When a surface Si atom (bonded to O and 2 C, and to S of the adsorbate; 1.4 Å below the adsorbate-free surface's top heavy atom) beside reacted atomic S (turned into CH3S (with CH3 from the slab, on Si)) on α-cristobalite SiO2(101) with 2.4 OSiMe3 and 2.4 OH per nm² (coverage 0.61 per nm²) is calculated with r²SCAN+rVV10 (remark: one of several forms of this termination; other products may be lower), the length of the Si–O bond is 1.66 Å, the minimum bond distance r<sub>min</sub>(Si–C) is 1.85 Å, the max. Si-C bond distance is 1.86 Å and the Si–S bond length to the adsorbate is 2.15 Å.